formula, symmetry, method, result
Li₂Cu₃Zn, "R3̄m, rhombohedral", r²SCAN, volume 13.8 Å³/atom
(011) La₅Sb₄Br surface, "Immm, orthorhombic", r2SCAN+rVV10, surface energy 0.76 J/m2